DFT results

clean Rh(111), I atom (bonded to 3 Rh of the surface) of reacted HI (split into I (on Rh) and H (on Rh)), adsorbed at a surface density of 1.01 × 10¹⁴ per cm²
functional: r²SCAN+rVV10
remark: other products may be lower
shortest I–Rh bond length to the surface: 2.64 Å
longest I–Rh(surf) bond length: 2.65 Å
height h above the top non-H atom of the adsorbate-free slab: 2.2 Å